Q: What does DFT-r2SCAN give for Pb5ZnS3Se3 [R3, No. 146]?
A: The V/N is 32.5 Å^3/atom.

Task: estimate the DFT-HSE06 result for MgZnSeS [Cc] (remark: doubtful: it includes the strain energy of another functional's geometry).
Answer: ΔE_mix vs. I-42d MgZnSe2 and I-42d MgZnS2 4.523 meV/atom